Calculated properties

* triclinic ordered TiGe0.125Si0.875 (No. 2): r2SCAN meta-GGA density 4.55 g/cm³, energy above competing phases 8 meV/atom, cohesive energy 5.40 eV/atom, states at Fermi level 0.24 per eV per atom
* cubic CsAlO2 (No. 227): r2SCAN meta-GGA bulk modulus 102 GPa
* monolayer GaSe on Mg(0001): r2SCAN+rVV10 with HSE06 band edges (remark: this method failed a lab check: a barrier's change between two contacts, against spectra) electron barrier 0.572 eV, hole barrier 2.42 eV
* R-3m SmSI(0001) on P-3m1 SnSe2(0001): r2SCAN+rVV10 work of separation 0.190 J/m², shortest distance across 3.76 Å, interface dipole -0.0747 eV
* film of TaSb2 (20-1) on Cu (100): r2SCAN+rVV10 work of separation 2.10 J/m², shortest distance across 2.43 Å, contact potential 0.286 eV
* Cu2ZnSnS4 (100)/tetragonal ZrO2 (100) heterojunction: r2SCAN+rVV10 with HSE06 band edges valence offset (film less substrate) 3.14 eV, conduction offset (film less substrate) -1.22 eV
* Fm-3m Cu(100) on I4/mmm Ba2HfS4(001): r2SCAN+rVV10 shortest distance across 2.40 Å, interface dipole 1.68 eV
* film of LaCu2 (0001) on bcc W (110): r2SCAN+rVV10 work of separation 3.98 J/m², shortest distance across 2.52 Å, contact potential -0.637 eV
* Fm-3m La(100) on Cmce Ba2PdF6(100): r2SCAN+rVV10 with HSE06 band edges (remark: this method failed a lab check: a barrier's change between two metals on one substrate) electron barrier 0.600 eV, hole barrier 3.42 eV
* film of Mg (0001) on BaNb4O6 (001): r2SCAN+rVV10 work of separation 1.13 J/m², shortest distance across 2.02 Å, contact potential 0.684 eV
* film of Ba4Sb2O (101) on TiO2 (101) [P42/mnm]: r2SCAN+rVV10 work of separation 1.31 J/m², shortest distance across 1.81 Å, interface dipole -2.46 eV
* P213 RuSi(100) on Fm-3m RbH(100): r2SCAN+rVV10 with HSE06 band edges valence offset (film less substrate) 3.08 eV, conduction offset (film less substrate) -0.122 eV
* Al3Hf/a-Al2O3 stack: r2SCAN with HSE06 band edges (remark: a learned potential made the glass; doubtful) hole barrier 4.73 eV
* film of Sn2S3 (001) on trigonal SiO2 (10-11), lattice match 2: r2SCAN+rVV10 shortest distance across 2.04 Å, interface dipole 0.504 eV
* 1L-BiOCl/IrO2 (110): r2SCAN+rVV10 with HSE06 band edges (remark: the sheet didn't stay whole; this method failed a lab check: a barrier's change between two contacts, against spectra) hole barrier 3.23 eV
* P63/mmc Cr2AlC(0001) on R-3m RbTmO2(0001), fit 3: r2SCAN+rVV10 shortest distance across 3.86 Å, interface dipole 3.17 eV
* film of Si2N2O (110) on TaON (100): r2SCAN+rVV10 work of separation 2.66 J/m², shortest distance across 1.65 Å, interface dipole -0.129 eV
* cubic Ca3AsBr3 (No. 221): r2SCAN meta-GGA shear modulus 26 GPa, Young's modulus 63 GPa
* film of MgAs4 (100) on InGaSb2 (100) [zincblende (110)]: r2SCAN+rVV10 work of separation 0.453 J/m², shortest distance across 2.66 Å, interface dipole -0.182 eV
* film of Ni3Se2 (10-11) on AgLaOS (001), lattice match 4: r2SCAN+rVV10 shortest distance across 2.55 Å
* 1L-CdPSe3/1L-WTeSe: r2SCAN+rVV10 with HSE06 band edges (remark: this method failed a lab check: barrier for holes) hole barrier from the lower sheet into the upper 0.842 eV
* film of Mg (0001) on ZrSiS (001): r2SCAN+rVV10 work of separation 0.762 J/m², shortest distance across 2.45 Å, contact potential -0.951 eV
* PdSi on AlGaSb2(110): r2SCAN meta-GGA interface energy 0.411 J/m²
* film of VP (10-10) on Au (110), lattice match 2: r2SCAN+rVV10 work of separation 2.06 J/m², shortest distance across 2.44 Å, contact potential -0.166 eV
* film of Nb3Sn (110) on bcc W (110): r2SCAN+rVV10 work of separation 5.24 J/m², shortest distance across 2.56 Å, contact potential -1.36 eV
* Fm-3m NaBr(100) on R3m KNO3(11-20): r2SCAN+rVV10 with HSE06 band edges valence offset (film less substrate) 1.26 eV, conduction offset (film less substrate) 1.54 eV
* Fm-3m La(100) on F-43m BN(110): r2SCAN+rVV10 with HSE06 band edges (remark: this method failed a lab check: a barrier's change between two metals on one substrate) electron barrier 2.62 eV, hole barrier 3.17 eV
* InAs (110) covered by Ga (111): r2SCAN+rVV10 with HSE06 band edges (remark: this method failed a lab check: a barrier's change between two metals on one substrate) electron barrier -0.185 eV, hole barrier 0.476 eV
* Rh(111) on ZrSiO4(101) (zircon structure): r2SCAN+rVV10 with HSE06 band edges electron barrier 3.50 eV
* Sr2TiO4 (001) covered by Pd (100): r2SCAN+rVV10 with HSE06 band edges (remark: this method failed a lab check: a barrier's change between two metals on one substrate) electron barrier 0.845 eV, hole barrier 2.69 eV
* WSi2/AlP (110) Schottky contact: r2SCAN with HSE06 band edges (remark: this method failed a lab check: a barrier's change between two contacts on one III–V crystal; this method failed a lab check: a barrier's change between two nitrides or other such compounds on Si or Ge) electron barrier 0.744 eV, hole barrier 1.51 eV
* film of Ba2ZrS4 (001) on HoN (100): r2SCAN+rVV10 work of separation 0.567 J/m², shortest distance across 3.06 Å, interface dipole -0.242 eV